Relaxed structures from a DFT study of these cases:
- bis(N,N'-diisopropylacetamidinato)manganese adsorbed on a full inhibitor layer of (dimethylamino)trimethylsilane (bound by SiMe3(NMe2) + H* → SiC3H9* + C2H7N; 2.8 per nm²) on amorphous SiO2 with 4.1 OH per nm²
- the reaction O-H* + Mn(iPr-amd)2 → O-Mn(iPr-amd)* + HiPr-amd (Mn(iPr-amd)2 = bis(N,N'-diisopropylacetamidinato)manganese) at a full inhibitor layer of (dimethylamino)trimethylsilane (bound by SiMe3(NMe2) + H* → SiC3H9* + C2H7N; 2.8 per nm²) on amorphous SiO2 with 4.1 OH per nm²
- the reaction O-[C3H9Si]* + Mn(iPr-amd)2 → O-Mn(iPr-amd)* + [C3H9Si]iPr-amd (Mn(iPr-amd)2 = bis(N,N'-diisopropylacetamidinato)manganese) at a full inhibitor layer of (dimethylamino)trimethylsilane (bound by SiMe3(NMe2) + H* → SiC3H9* + C2H7N; 2.8 per nm²) on amorphous SiO2 with 4.1 OH per nm²
- bis(N,N'-diisopropylacetamidinato)manganese adsorbed on a full inhibitor layer of (dimethylamino)trimethylsilane (bound by SiMe3(NMe2) + H* → SiC3H9* + C2H7N; 2.8 per nm²), less one molecule per cell, on amorphous SiO2 with 4.1 OH per nm²
- the reaction O-H* + Mn(iPr-amd)2 → O-Mn(iPr-amd)* + HiPr-amd (Mn(iPr-amd)2 = bis(N,N'-diisopropylacetamidinato)manganese) at a full inhibitor layer of (dimethylamino)trimethylsilane (bound by SiMe3(NMe2) + H* → SiC3H9* + C2H7N; 2.8 per nm²), less one molecule per cell, on amorphous SiO2 with 4.1 OH per nm²
- the reaction O-[C3H9Si]* + Mn(iPr-amd)2 → O-Mn(iPr-amd)* + [C3H9Si]iPr-amd (Mn(iPr-amd)2 = bis(N,N'-diisopropylacetamidinato)manganese) at a full inhibitor layer of (dimethylamino)trimethylsilane (bound by SiMe3(NMe2) + H* → SiC3H9* + C2H7N; 2.8 per nm²), less one molecule per cell, on amorphous SiO2 with 4.1 OH per nm²

They can include metastable forms and reference structures, such as a clean host or a free molecule. Learned potentials proposed many of the starting structures, and made any amorphous part.

A slab (C28H78MnN4O60Si33, net moment 5 μB), relaxed in r2SCAN+rVV10 with the first 34 atoms held:
204
Lattice="12.0481 0 0 -0.1842 12.0409 0 0 0 32.5" pbc="T T F"
H 6.495 8.504 6
H 1.397 2.37 6.221
H 5.891 4.253 6.189
H 11.44 11.547 6.236
O 0.269 11.591 6.618
O 0.771 2.226 6.933
O 8.161 3.645 7.092
H 10.633 4.226 7.212
Si 6.606 3.958 7.436
Si 6.571 8.685 7.449
Si 0.771 0.764 7.654
O 7.192 10.182 7.744
H 2.94 4.14 7.884
Si 9.444 3.98 8.027
O 5.941 2.668 8.148
O 7.549 7.546 8.092
O 5.076 8.57 8.086
O 2.237 0.405 8.21
O 6.488 5.182 8.481
O 9.145 0.083 8.704
O 11.695 0.874 8.784
O 9.067 5.368 8.81
O 3.884 10.753 8.875
O 9.703 2.679 8.951
Si 7.654 6.183 8.968
Si 7.948 10.878 9.001
Si 3.326 0.06 9.347
Si 10.2 1.178 9.301
Si 4.285 9.267 9.312
O 8.806 9.659 9.647
O 2.968 8.441 9.835
O 6.863 11.426 10.101
O 5.329 9.28 10.562
O 2.308 11.819 10.685
Si 3.023 4.299 9.319
O 3.08 5.898 9.406
Si 5.356 2.51 9.65
O 4.471 1.157 9.661
O 4.371 3.729 10
O 1.792 3.628 10.133
Si 2.862 7.004 10.529
O 7.38 6.417 10.569
O 6.568 2.628 10.713
O 10.34 1.119 10.914
O 1.385 6.717 11.152
Si 9.2 9.467 11.218
O 10.676 10.05 11.474
O 11.747 3.29 11.57
O 4.126 7.017 11.562
Si 1.317 3.336 11.656
Si 7.12 11.482 11.702
O 9.036 3.19 11.756
O 9.014 7.967 11.776
Si 10.452 2.394 11.93
Si 4.964 8.39 11.897
Si 7.585 2.479 11.953
Si 7.675 7.066 12.042
Si 1.999 0.311 12.123
O 7.876 0.89 12.097
O 8.212 10.386 12.088
O 1.982 1.943 12.194
O 0.309 11.868 12.381
O 6.401 7.991 12.495
O 1.761 4.598 12.614
Si 1.176 6.129 12.652
O 5.88 11.164 12.686
O 3.94 9.247 12.807
Si 11.328 10.706 12.799
O 2.763 11.654 13.249
O 11.753 6.047 13.325
O 7.877 6.075 13.3
O 10.706 1.901 13.445
O 6.962 2.942 13.369
O 0.096 9.464 13.435
O 1.896 7.32 13.512
O 10.237 11.381 13.813
Si 3.368 10.285 13.895
H 4.324 6.34 14.042
H 4.593 3.602 14.242
Si 1.102 8.528 14.276
Si 5.946 11.327 14.314
H 3.811 2.033 14.357
Si 10.117 0.814 14.484
O 6.074 0.854 14.605
Si 7.167 2.055 14.724
O 8.606 1.308 14.818
O 8.943 4.255 14.756
Si 8.455 5.829 14.826
H 5.705 7.143 14.808
O 2.254 9.531 14.81
C 4.017 2.952 14.905
Si 11.36 6.427 14.871
O 9.805 6.766 14.92
O 4.577 10.671 14.883
C 4.899 6.429 14.964
O 7.224 10.668 15.017
H 3.069 3.447 15.098
H 1.793 1.11 15.239
H 5.358 5.462 15.177
H 2.35 5.757 15.205
O 0.162 7.756 15.343
H 9.421 3.969 15.539
H 9.804 9.661 15.657
H 1.014 2.58 15.812
H 3.651 7.882 15.837
O 10.837 0.824 15.918
O 11.763 5.224 15.885
C 1.411 1.612 16.132
O 6.623 2.794 16.066
O 7.604 6.15 16.131
C 3.988 6.87 16.092
H 0.012 10.262 16.139
C 2.772 5.957 16.185
H 4.29 0.134 16.504
Si 4.989 2.573 16.455
H 8.969 8.371 16.5
H 3.054 5.005 16.619
C 9.223 9.43 16.552
Si 7.69 10.467 16.604
H 2.263 1.785 16.785
H 1.992 6.396 16.803
H 5.98 8.75 16.792
Si 0.086 0.579 16.902
H 1.474 10.72 17.008
C 0.388 10.825 16.993
C 4.633 0.885 17.21
H 10.064 3.185 17.221
H 7.467 0.817 17.257
H 2.554 8.453 17.287
H 9.164 0.429 17.388
N 4.702 6.905 17.369
C 6.288 9.586 17.422
H 9.872 9.589 17.415
C 8.164 0.028 17.53
H 9.116 4.672 17.469
Si 11.559 5.134 17.528
H 5.406 10.22 17.541
H 5.522 0.496 17.709
H 0.148 7.494 17.724
C 10.013 4.129 17.777
Mn 6.618 6.366 17.822
C 4.55 3.632 17.919
H 4.796 4.694 17.9
H -0.01 10.345 17.89
H 3.872 0.998 17.989
H 1.267 3.402 17.974
H 3.465 3.572 18.034
H 10.471 7.334 18.015
C 11.439 6.87 18.2
C 2.855 8.286 18.316
H 7.38 3.137 18.445
C 0.912 4.316 18.444
C 4.147 7.508 18.436
H 6.535 9.195 18.413
C 11.682 1.069 18.647
H 1.759 4.989 18.576
H 7.835 11.868 18.596
H 11.315 2.087 18.755
H 4.965 3.159 18.807
H 9.883 3.851 18.82
H 2.041 7.763 18.824
H 2.953 9.26 18.797
H 10.917 0.389 19.031
H 8.672 9.793 19.193
H 0.518 0.961 19.283
H 11.646 6.88 19.275
H 0.545 4.045 19.44
C 7.352 3.043 19.531
N 4.801 7.428 19.572
N 7.523 5.556 19.707
H 6.674 2.223 19.781
H 8.347 2.749 19.87
H 5.83 4.484 19.919
N 8.974 7.301 20.05
H 4.439 10.095 20.092
C 6.868 4.322 20.209
C 8.626 5.975 20.228
H 9.945 7.473 20.278
H 7.103 8.161 20.295
C 8.629 9.694 20.273
H 10.616 5.429 20.703
H 3.111 8.027 20.689
C 8.114 8.328 20.678
H 9.638 9.855 20.67
H 7.985 10.48 20.673
C 4.209 8.026 20.757
H 9.473 4.107 20.965
C 9.607 5.18 21.043
C 4.646 9.481 20.971
H 5.72 9.536 21.16
C 6.835 4.174 21.731
H 4.212 6.155 21.839
H 4.132 9.923 21.829
H 6.038 3.473 21.988
C 4.567 7.179 21.972
H 9.544 5.476 22.094
H 5.65 7.144 22.096
H 7.758 3.779 22.153
H 6.603 5.125 22.212
C 8.126 8.186 22.199
H 7.792 7.196 22.515
H 9.138 8.347 22.584
H 7.468 8.923 22.663
H 4.131 7.588 22.887

A slab (C20H60MnN2O60Si33, net moment 5 μB), relaxed in r2SCAN+rVV10 with the first 34 atoms held:
176
Lattice="12.0481 0 0 -0.1842 12.0409 0 0 0 32.5" pbc="T T F"
H 6.495 8.504 6
H 1.397 2.37 6.221
H 5.891 4.253 6.189
H 11.44 11.547 6.236
O 0.269 11.591 6.618
O 0.771 2.226 6.933
O 8.161 3.645 7.092
H 10.633 4.226 7.212
Si 6.606 3.958 7.436
Si 6.571 8.685 7.449
Si 0.771 0.764 7.654
O 7.192 10.182 7.744
H 2.94 4.14 7.884
Si 9.444 3.98 8.027
O 5.941 2.668 8.148
O 7.549 7.546 8.092
O 5.076 8.57 8.086
O 2.237 0.405 8.21
O 6.488 5.182 8.481
O 9.145 0.083 8.704
O 11.695 0.874 8.784
O 9.067 5.368 8.81
O 3.884 10.753 8.875
O 9.703 2.679 8.951
Si 7.654 6.183 8.968
Si 7.948 10.878 9.001
Si 3.326 0.06 9.347
Si 10.2 1.178 9.301
Si 4.285 9.267 9.312
O 8.806 9.659 9.647
O 2.968 8.441 9.835
O 6.863 11.426 10.101
O 5.329 9.28 10.562
O 2.308 11.819 10.685
Si 3.012 4.303 9.323
O 3.03 5.898 9.455
O 4.469 1.164 9.663
Si 5.354 2.519 9.654
O 4.37 3.743 9.989
O 1.794 3.603 10.132
O 7.334 6.453 10.532
Si 2.855 7.021 10.57
O 6.543 2.653 10.747
O 10.346 1.109 10.906
Si 9.199 9.477 11.216
O 1.402 6.766 11.26
O 11.741 3.303 11.547
O 10.679 10.036 11.479
O 4.126 7.039 11.592
O 9.042 3.191 11.727
Si 1.309 3.325 11.654
Si 7.117 11.492 11.714
O 9.013 7.971 11.751
Si 10.455 2.394 11.905
Si 4.983 8.399 11.919
Si 7.594 2.487 11.96
Si 7.68 7.065 11.989
Si 1.998 0.302 12.123
O 7.887 0.901 12.065
O 8.209 10.39 12.094
O 1.963 1.932 12.202
O 0.32 11.829 12.374
O 6.413 7.96 12.521
O 1.761 4.571 12.625
Si 1.201 6.103 12.732
Si 11.374 10.646 12.8
O 5.912 11.222 12.765
O 3.992 9.269 12.858
O 7.975 5.946 13.095
O 2.76 11.645 13.242
O 10.743 1.865 13.395
O 7.045 2.923 13.42
O 11.769 6.031 13.392
O 0.159 9.38 13.374
O 1.931 7.23 13.668
Si 3.37 10.303 13.929
O 10.328 11.31 13.869
Si 1.12 8.497 14.322
Si 5.925 11.397 14.399
Si 10.217 0.776 14.46
O 9.219 4.188 14.543
Si 8.54 5.682 14.601
O 6.086 0.925 14.729
O 8.676 1.161 14.76
Si 7.296 2.015 14.758
O 2.255 9.53 14.833
Si 11.334 6.445 14.919
O 9.762 6.752 14.9
O 4.528 10.776 14.938
H 4.202 2.893 15.019
H 3.707 7.612 14.975
H 9.956 4.03 15.141
H 2.081 0.781 15.239
H 4.805 4.535 15.229
O 7.148 10.685 15.16
O 0.121 7.781 15.388
H 4.946 6.484 15.496
H 5.306 8.2 15.46
O 7.453 5.865 15.737
C 4.52 7.47 15.674
O 11.01 0.944 15.845
H 1.44 2.334 15.754
C 4.407 3.671 15.761
H -0.128 10.263 15.883
O 11.685 5.247 15.958
C 1.704 1.331 16.104
O 7.071 2.801 16.143
H 3.452 3.94 16.214
H 9.679 9.371 16.223
H 8.367 8.248 16.43
Si 0.214 0.491 16.824
H 2.527 1.423 16.811
H 1.978 7.076 16.816
C 8.796 9.172 16.835
Si 7.576 10.564 16.765
C 0.152 10.677 16.849
H 4.625 0.696 16.953
Si 5.64 2.987 16.969
C 4.069 7.573 17.126
H 1.159 10.327 17.085
H 9.469 0.318 17.233
H 3.028 5.697 17.165
H 9.995 2.982 17.261
H 9.027 4.439 17.306
C 2.832 6.74 17.407
H 3.826 8.623 17.351
H 7.843 0.909 17.493
Mn 7.108 6.445 17.494
H 5.662 9.228 17.471
C 8.484 0.032 17.578
Si 11.421 5.015 17.59
H 11.509 10.258 17.584
H 5.272 10.932 17.578
C 4.973 1.409 17.699
C 6.054 10.196 17.747
H 1.221 3.353 17.788
C 9.899 3.953 17.755
N 5.203 7.121 17.908
H 9.123 8.997 17.862
H 10.185 7.106 18.064
H 11.922 7.38 18.152
H 5.71 0.924 18.342
H 4.127 1.679 18.341
C 0.839 4.186 18.379
H 7.094 4.376 18.447
C 11.13 6.669 18.397
C 6.062 4.003 18.483
H 1.654 4.886 18.542
H 2.559 6.806 18.464
C 11.881 0.993 18.583
H 8.371 11.819 18.643
H 11.453 1.987 18.681
H 5.376 4.832 18.66
H 9.671 3.761 18.808
H 6.289 10.181 18.814
H 11.177 0.282 19.02
C 5.538 7.464 19.144
H 0.748 0.963 19.18
H 6.037 3.359 19.367
H 0.544 3.79 19.354
N 6.799 7.127 19.43
H 11.088 6.567 19.485
H 3.845 8.698 19.544
C 4.608 8.151 20.098
H 9.109 8.35 20.154
H 8.908 5.782 20.318
H 4.102 7.413 20.727
H 7.748 9.361 20.653
C 7.369 7.223 20.76
H 5.136 8.845 20.75
C 8.289 8.438 20.871
H 7.464 5.077 21.053
C 8.131 5.94 21.072
H 6.567 7.328 21.502
H 8.718 8.517 21.872
H 8.611 5.992 22.052

A slab (C28H78MnN4O60Si33, net moment 5 μB), relaxed in r2SCAN+rVV10 with the first 34 atoms held:
204
Lattice="12.0481 0 0 -0.1842 12.0409 0 0 0 32.5" pbc="T T F"
H 6.495 8.504 6
H 1.397 2.37 6.221
H 5.891 4.253 6.189
H 11.44 11.547 6.236
O 0.269 11.591 6.618
O 0.771 2.226 6.933
O 8.161 3.645 7.092
H 10.633 4.226 7.212
Si 6.606 3.958 7.436
Si 6.571 8.685 7.449
Si 0.771 0.764 7.654
O 7.192 10.182 7.744
H 2.94 4.14 7.884
Si 9.444 3.98 8.027
O 5.941 2.668 8.148
O 7.549 7.546 8.092
O 5.076 8.57 8.086
O 2.237 0.405 8.21
O 6.488 5.182 8.481
O 9.145 0.083 8.704
O 11.695 0.874 8.784
O 9.067 5.368 8.81
O 3.884 10.753 8.875
O 9.703 2.679 8.951
Si 7.654 6.183 8.968
Si 7.948 10.878 9.001
Si 3.326 0.06 9.347
Si 10.2 1.178 9.301
Si 4.285 9.267 9.312
O 8.806 9.659 9.647
O 2.968 8.441 9.835
O 6.863 11.426 10.101
O 5.329 9.28 10.562
O 2.308 11.819 10.685
Si 3.003 4.321 9.335
O 2.954 5.909 9.521
O 4.465 1.173 9.665
Si 5.357 2.527 9.663
O 4.378 3.763 9.982
O 1.795 3.609 10.151
O 7.314 6.465 10.513
Si 2.797 7.043 10.638
O 6.544 2.643 10.78
O 10.368 1.099 10.906
Si 9.176 9.503 11.232
O 1.379 6.764 11.417
O 10.635 10.094 11.535
O 11.773 3.287 11.614
O 4.102 7.064 11.621
O 9.091 3.19 11.711
Si 1.347 3.341 11.685
O 9.021 7.98 11.727
Si 7.103 11.526 11.704
Si 10.486 2.36 11.923
Si 4.996 8.4 11.922
Si 7.643 2.487 11.963
Si 7.694 7.07 11.955
Si 2.004 0.327 12.108
O 7.954 0.902 12.072
O 8.133 10.369 12.103
O 2.039 1.956 12.197
O 0.29 11.95 12.327
O 6.428 7.941 12.51
O 1.791 4.565 12.683
O 5.822 11.396 12.682
Si 11.417 10.719 12.801
Si 1.231 6.087 12.928
O 4.089 9.292 12.911
O 8 5.899 13.001
O 0.356 9.507 13.241
O 2.743 11.622 13.198
O 10.723 1.879 13.443
O 7.181 2.931 13.454
O 1.997 7.273 13.754
O 11.94 5.885 13.854
Si 3.406 10.342 13.926
O 10.411 11.358 13.933
H 10.404 4.212 14.075
Si 1.192 8.594 14.293
Si 5.907 11.475 14.322
Si 8.736 5.68 14.433
H 1.547 1.451 14.541
O 9.551 4.27 14.515
Si 10.29 0.809 14.581
H 4.277 3.052 14.595
O 9.746 6.937 14.622
O 6.168 0.967 14.775
Si 7.375 2.04 14.812
O 8.752 1.193 14.943
H 4.883 4.688 14.889
O 2.357 9.552 14.865
O 7.119 10.616 14.892
O 4.517 10.922 14.93
H 6.209 7.807 14.971
Si 11.258 6.69 15.193
O 0.084 8.06 15.316
H 9.452 9.228 15.335
C 4.42 3.816 15.362
H 2.795 0.681 15.527
C 1.863 1.243 15.562
O 7.658 5.597 15.634
H 3.433 4.116 15.719
H 11.794 10.213 15.675
H 7.534 4.681 15.94
O 11.129 0.98 15.956
H 2.084 2.21 16.017
C 6.088 8.223 15.972
O 7.043 2.95 16.114
H 5.061 8.588 16.065
Si 7.239 9.658 16.246
C 9.065 9.375 16.342
H 1.931 6.589 16.409
H 3.696 6.504 16.546
Si 0.537 0.405 16.557
C 0.201 10.618 16.568
Si 5.493 3.201 16.749
O 11.207 6.114 16.664
H 6.231 7.405 16.673
H 9.514 10.29 16.734
H 1.152 10.124 16.755
H 4.662 0.845 16.88
H 0.093 3.06 16.896
H 9.398 8.539 16.955
C 2.761 6.503 17.108
H 0.482 4.696 17.322
H 11.591 10.34 17.394
C 4.834 1.667 17.573
H 9.427 2.98 17.564
H 9.473 4.737 17.606
H 2.668 5.539 17.615
H 2.974 8.565 17.576
H 5.591 10.879 17.643
C 0.452 3.682 17.718
H 6.049 5.427 17.687
C 6.656 10.648 17.724
H 7.204 11.592 17.802
H 1.456 3.373 17.991
H 7.97 6.628 17.959
H 3.879 1.913 18.052
C 5.711 4.472 18.085
C 2.738 7.636 18.122
C 9.542 3.845 18.227
H 1.977 0.15 18.363
C 0.997 0.642 18.351
H 5.515 1.323 18.355
Mn 11.438 6.989 18.475
H 4.763 4.636 18.602
H 4.772 7.16 18.623
N 1.401 7.733 18.695
H 8.228 8.219 18.671
H 6.804 10.1 18.658
H 1.132 1.633 18.756
H 6.441 4.13 18.823
C 7.751 7.254 18.825
H 8.713 3.825 18.937
H 6.677 7.417 18.887
H 10.049 10.93 18.943
H 0.352 0.065 19.011
Si 11.198 3.662 19.04
C 3.849 7.399 19.149
H 2.795 9.996 19.171
C 1.02 8.807 19.385
H 10.708 1.303 19.559
N 11.757 8.888 19.585
H 2.127 4.949 19.729
H 9.198 9.574 19.658
H 3.599 6.55 19.79
H 4.041 8.26 19.787
N 9.697 6.37 19.922
C 2.015 9.809 19.909
C 9.87 10.401 19.881
C 8.261 6.634 20.105
C 11.007 2.164 20.158
H 1.713 3.295 20.216
N 11.531 5.061 20.172
H 7.763 5.663 20.237
H 1.563 10.758 20.174
C 11.178 9.884 20.467
C 1.823 4.321 20.567
H 11.84 10.754 20.558
H 9.367 11.084 20.57
H 11.881 1.877 20.743
C 10.302 5.532 20.679
H 10.182 2.363 20.848
H 2.5 9.407 20.802
C 0.551 4.866 21.195
H 1.218 6.908 21.163
H 8.28 8.521 21.182
H 2.621 4.329 21.312
C 7.892 7.511 21.301
H 6.803 7.576 21.356
H 0.208 4.137 21.943
H 8.688 4.762 21.852
C 0.841 6.188 21.891
H 10.425 8.406 21.858
C 11.001 9.332 21.883
C 9.754 4.97 21.961
H 10.263 4.055 22.254
H 8.253 7.118 22.25
H -0.074 9.109 22.324
H -0.051 6.611 22.354
H 10.485 10.048 22.53
H 1.59 6.044 22.672
H 9.859 5.689 22.775

A slab (C17H52MnN2O60Si32, net moment 3 μB), relaxed in r2SCAN+rVV10 with the first 34 atoms held:
164
Lattice="12.0481 0 0 -0.1842 12.0409 0 0 0 32.5" pbc="T T F"
H 6.495 8.504 6
H 1.397 2.37 6.221
H 5.891 4.253 6.189
H 11.44 11.547 6.236
O 0.269 11.591 6.618
O 0.771 2.226 6.933
O 8.161 3.645 7.092
H 10.633 4.226 7.212
Si 6.606 3.958 7.436
Si 6.571 8.685 7.449
Si 0.771 0.764 7.654
O 7.192 10.182 7.744
H 2.94 4.14 7.884
Si 9.444 3.98 8.027
O 5.941 2.668 8.148
O 7.549 7.546 8.092
O 5.076 8.57 8.086
O 2.237 0.405 8.21
O 6.488 5.182 8.481
O 9.145 0.083 8.704
O 11.695 0.874 8.784
O 9.067 5.368 8.81
O 3.884 10.753 8.875
O 9.703 2.679 8.951
Si 7.654 6.183 8.968
Si 7.948 10.878 9.001
Si 3.326 0.06 9.347
Si 10.2 1.178 9.301
Si 4.285 9.267 9.312
O 8.806 9.659 9.647
O 2.968 8.441 9.835
O 6.863 11.426 10.101
O 5.329 9.28 10.562
O 2.308 11.819 10.685
Si 3.017 4.301 9.329
O 3.041 5.897 9.455
O 4.469 1.161 9.66
Si 5.358 2.512 9.659
O 4.378 3.739 9.991
O 1.8 3.617 10.157
O 7.306 6.466 10.515
Si 2.865 7.021 10.57
O 6.534 2.616 10.776
O 10.343 1.098 10.905
Si 9.201 9.471 11.212
O 1.417 6.778 11.262
O 10.686 10.015 11.468
O 11.738 3.281 11.566
O 4.137 7.039 11.589
O 9.037 3.174 11.722
Si 1.306 3.328 11.675
O 9.018 7.959 11.732
Si 7.112 11.478 11.713
Si 10.449 2.374 11.914
Si 4.985 8.4 11.924
Si 7.604 2.453 11.977
Si 7.679 7.069 11.961
Si 1.995 0.299 12.128
O 7.915 0.87 12.094
O 8.186 10.358 12.088
O 1.973 1.934 12.214
O 0.305 11.847 12.356
O 6.418 7.949 12.525
O 1.716 4.585 12.652
Si 1.184 6.132 12.735
O 5.877 11.246 12.738
Si 11.376 10.646 12.784
O 3.997 9.254 12.884
O 7.999 5.901 13.011
O 11.724 6.138 13.329
O 2.737 11.625 13.257
O 10.705 1.846 13.409
O 0.204 9.412 13.363
O 7.091 2.872 13.458
O 1.928 7.228 13.699
O 10.272 11.29 13.798
Si 3.361 10.292 13.951
Si 1.123 8.51 14.338
Si 5.939 11.333 14.38
Si 10.222 0.728 14.466
H 4.304 3.159 14.54
O 9.378 4.175 14.501
Si 8.624 5.622 14.475
O 6.153 0.843 14.802
Si 7.312 1.973 14.811
H 4.989 4.761 14.841
O 9.706 6.795 14.833
O 8.713 1.156 14.901
Si 11.298 6.494 14.884
O 2.265 9.518 14.882
O 4.533 10.76 14.947
H 10.215 4.159 14.991
O 7.16 10.506 14.999
H 0.897 3.113 15.295
C 4.461 3.924 15.306
O 0.078 7.83 15.384
H 2.059 1.797 15.536
H 3.478 4.276 15.618
O 7.458 5.633 15.597
O 11.128 0.74 15.784
H 9.683 8.97 15.775
H 7.33 4.734 15.939
O 11.626 5.265 15.867
C 1.336 2.446 16.04
O 6.986 2.889 16.114
H 2.269 6.362 16.197
H 3.597 7.499 16.428
H 6.765 7.708 16.419
H 10.026 10.573 16.436
Si 7.602 10.055 16.541
C 9.416 9.677 16.559
H 1.888 3.074 16.745
Si 5.447 3.245 16.729
H 4.466 0.948 16.815
Si 0.025 1.466 16.912
C 2.929 6.808 16.943
H 5.501 8.856 16.886
C 6.555 8.595 17.019
H 10.453 3.29 17.314
H 1.152 11.459 17.328
H 7.929 0.34 17.431
H 3.53 6.012 17.385
C 4.642 1.764 17.516
H 9.685 9.228 17.519
H 1.595 8.362 17.577
H 6.018 5.481 17.703
Mn 11.925 5.564 17.685
C 7.243 11.455 17.721
H 6.172 11.652 17.78
H 3.676 2.075 17.925
C 10.974 2.563 17.948
C 0.748 0.099 17.951
H 9.132 5.314 18.01
H 9.393 7.064 18.05
C 2.138 7.519 18.028
C 5.752 4.493 18.083
H 6.702 8.333 18.07
H 5.242 1.392 18.349
H 11.815 11.559 18.426
H 10.201 1.983 18.46
C 9.086 6.203 18.649
N 1.201 6.557 18.607
H 1.401 0.486 18.737
H 11.546 3.103 18.71
H 6.561 4.144 18.731
H 4.857 4.595 18.703
H 3.778 8.755 18.684
H 7.585 11.188 18.726
H 8.038 6.338 18.921
C 3.07 8.046 19.116
H 0.344 9.072 19.115
C 0.085 6.949 19.274
N 11.366 5.856 19.513
H 3.631 7.218 19.554
H 10.756 8.573 19.554
C 11.814 8.35 19.689
C 9.959 6.016 19.89
H 2.524 8.55 19.914
H 9.584 3.9 20.073
H 9.861 6.9 20.532
C 9.518 4.798 20.689
H 0.001 8.488 20.749
H 8.484 4.913 21.019
H 10.153 4.658 21.564

A slab (C17H52MnN2O60Si32, net moment 5 μB), relaxed in r2SCAN+rVV10 with the first 34 atoms held:
164
Lattice="12.0481 0 0 -0.1842 12.0409 0 0 0 32.5" pbc="T T F"
H 6.495 8.504 6
H 1.397 2.37 6.221
H 5.891 4.253 6.189
H 11.44 11.547 6.236
O 0.269 11.591 6.618
O 0.771 2.226 6.933
O 8.161 3.645 7.092
H 10.633 4.226 7.212
Si 6.606 3.958 7.436
Si 6.571 8.685 7.449
Si 0.771 0.764 7.654
O 7.192 10.182 7.744
H 2.94 4.14 7.884
Si 9.444 3.98 8.027
O 5.941 2.668 8.148
O 7.549 7.546 8.092
O 5.076 8.57 8.086
O 2.237 0.405 8.21
O 6.488 5.182 8.481
O 9.145 0.083 8.704
O 11.695 0.874 8.784
O 9.067 5.368 8.81
O 3.884 10.753 8.875
O 9.703 2.679 8.951
Si 7.654 6.183 8.968
Si 7.948 10.878 9.001
Si 3.326 0.06 9.347
Si 10.2 1.178 9.301
Si 4.285 9.267 9.312
O 8.806 9.659 9.647
O 2.968 8.441 9.835
O 6.863 11.426 10.101
O 5.329 9.28 10.562
O 2.308 11.819 10.685
Si 3.021 4.3 9.327
O 3.06 5.896 9.44
O 4.47 1.159 9.658
Si 5.359 2.51 9.658
O 4.379 3.736 9.993
O 1.803 3.62 10.156
O 7.295 6.472 10.509
Si 2.874 7.015 10.557
O 6.533 2.611 10.775
O 10.332 1.093 10.906
O 1.419 6.77 11.227
Si 9.192 9.47 11.217
O 11.729 3.271 11.541
O 10.67 10.02 11.498
O 4.139 7.033 11.583
O 9.027 3.173 11.729
Si 1.296 3.323 11.668
O 9.008 7.957 11.734
Si 7.104 11.477 11.714
Si 10.44 2.374 11.908
Si 4.981 8.397 11.923
Si 7.594 2.449 11.982
Si 7.668 7.066 11.957
Si 1.989 0.292 12.13
O 7.908 0.867 12.102
O 8.175 10.355 12.093
O 1.964 1.93 12.214
O 0.297 11.842 12.35
O 6.413 7.95 12.527
O 1.683 4.585 12.647
Si 1.154 6.135 12.695
O 5.866 11.245 12.736
Si 11.368 10.653 12.808
O 3.988 9.244 12.882
O 7.975 5.881 12.989
O 11.673 6.183 13.228
O 2.718 11.603 13.262
O 10.701 1.866 13.409
O 0.182 9.418 13.4
O 7.067 2.864 13.46
O 1.9 7.213 13.676
O 10.294 11.32 13.843
Si 3.346 10.27 13.957
Si 1.1 8.483 14.347
Si 5.927 11.324 14.379
Si 10.227 0.765 14.485
Si 8.563 5.603 14.469
O 9.289 4.146 14.557
H 4.239 2.925 14.666
O 6.15 0.832 14.811
Si 7.301 1.973 14.814
Si 11.265 6.451 14.805
O 9.671 6.757 14.809
O 8.71 1.166 14.912
H 4.725 4.602 14.943
O 2.258 9.481 14.887
O 4.522 10.748 14.946
H 10.176 4.177 14.96
O 7.154 10.502 14.995
C 4.33 3.705 15.427
O 0.053 7.764 15.369
O 7.357 5.662 15.55
H 9.66 8.959 15.579
O 11.6 5.161 15.686
O 11.141 0.841 15.804
H 3.323 3.932 15.782
H 7.252 4.796 15.969
O 6.968 2.872 16.125
H 0.901 3.239 16.109
H 2.556 6.677 16.121
H 6.649 7.747 16.411
H 10.089 10.449 16.419
C 9.44 9.572 16.451
Si 7.646 10.03 16.513
H 1.892 1.898 16.658
H 4.134 7.24 16.681
Si 5.446 3.14 16.804
C 1.051 2.538 16.937
H 4.597 0.794 16.976
C 3.222 6.725 16.983
C 6.545 8.632 17.041
H 5.507 8.974 16.994
H 9.866 3.356 17.107
Si 11.555 1.528 17.234
H 3.486 5.703 17.26
H 9.708 8.987 17.337
H 8.053 0.32 17.364
Mn 0.112 5.298 17.518
C 4.761 1.632 17.654
H 5.978 5.41 17.745
H 8.931 6.696 17.743
C 7.41 11.435 17.718
H 1.371 3.086 17.837
C 10.187 2.631 17.86
H 2.295 8.435 17.87
H 6.352 11.627 17.896
H 0.414 11.509 18.035
H 3.8 1.902 18.102
H 9.302 2.055 18.141
C 5.746 4.415 18.129
H 6.754 8.335 18.073
C 2.547 7.405 18.164
C 11.895 0.152 18.438
H 5.414 1.308 18.466
N 1.336 6.653 18.457
H 8.93 5.136 18.572
H 10.802 11.618 18.632
C 8.867 6.217 18.722
H 7.865 11.178 18.68
H 10.507 3.182 18.753
H 6.579 4.09 18.759
H 4.866 4.501 18.771
N 11.263 6.348 19.053
H 7.886 6.437 19.148
C 0.274 7.161 19.082
H 4.408 7.976 19.121
H 11.538 9.144 19.155
H 0.214 0.535 19.393
C 3.486 7.446 19.369
C 9.982 6.683 19.647
H 1.188 9.035 19.625
H 3.745 6.428 19.667
C 0.226 8.534 19.683
H 9.892 7.772 19.764
H 3.025 7.937 20.227
H -0.082 8.484 20.729
H 9.919 4.954 20.936
C 9.851 6.041 21.027
H 8.892 6.288 21.487
H 10.65 6.372 21.693
